First-principles data

Calculations on the Zr_{Al}-Va_{Al} complex in 2H-AlN (charge +1, spin 3/2, about Cs symmetry, nucleus: Al with 4 N at 1.88 to 1.89 Å, 1.89 Å from the atom with the most spin, mean of 2 alike) with HSE06 (remark: the ground state is unsure) yield a ²⁷Al quadrupolar coupling constant of 4.10 MHz, a η_EFG of 0.23, a Voronoi atomic spin population ρ of 0.003 electrons, an atomic s spin population ρs (PAW sphere) of -0.003 electrons, a p-orbital spin population in the atom's PAW sphere of -0.004 electrons and an atomic d spin population ρd (PAW sphere) of 0.005 electrons.